DFT results

[r2SCAN meta-GGA] Ni8Ge2Sb (space group C2/m): real part of the dielectric function at 633 nm = -3.7, imaginary dielectric function ε2(633 nm) = 16
[r2SCAN meta-GGA] Ru2GaGe (space group P4/mmm): imaginary part of the interband dielectric function at 0.5 eV = 19, imaginary part of the interband dielectric function at 0.75 eV = 5.5, imaginary part of the interband dielectric function at 1 eV = 2.9, imaginary part of the interband dielectric function at 1.25 eV = 1.9, imaginary part of the interband dielectric function at 1.5 eV = 2.4, imaginary part of the interband dielectric function at 2 eV = 8.0
[r²SCAN+rVV10] orthorhombic La2AgScSe5 (space group No. 36): occupation n_4d per Ag atom = 9.7, DOS-weighted average of E − E_VBM over occupied Ag 4d states = -4.22 eV, occupation n_5d per La atom = 1.8, occupation n_4f per La atom = 0.2, DOS-weighted average of E − E_VBM over occupied La 4f states = -2.19 eV, occupation n_3d per Sc atom = 1.6
[r²SCAN+rVV10] monoclinic BrF4·2HF (space group No. 7): volume per atom = 12.4 Å³ per atom